Crystal	Symmetry	Case	Theory	Calculated band gap [eV]	experiment
TiTaNb2W4	C2/m	-	hybrid DFT (HSE06)	0.00	-
Sr3OTe2	P-3m1	-	hybrid DFT (HSE06)	2.10	-
Fr2WOCl5	I4mm	biaxially strained by +1% in the (001) plane	SG4	0.00	-
InGa7Se6S2	P3m1	uniaxial strain ε = -1% along [11-20]	HSE06+D3(BJ)	1.78	-
CsK3Cl4	Cmmm	+3% biaxial strain in the (010) plane	hybrid DFT (HSE06)	6.05	-
RuRh3	P4/mmm	-	hybrid DFT (HSE06)	0.00	-
VSi2	Fddd	-	AM05	0.00	VSi2 (P6222): band gap 0 eV (a metal, no gap)
MgCd2Te3	P3m1	-	TPSSh	1.82	-